optB88-vdW run on La2YTl3S3TeSe2 (#1) (remark: doubtful: it includes the strain energy of another functional's geometry) finished: energy of mixing from La3Tl3S3TeSe2 and Y3Tl3S3TeSe2 in the Cm structure = 4.316 meV/atom